Computed values

[DFT-r2SCAN] rock-salt RbF (Fm-3m): shear sound velocity = 1.94 km/s, θ_D = 223 K; vs lab value: transverse speed of sound 1.82 km/s (rock salt, polycrystal), Debye temperature 224 K (from elastic constants)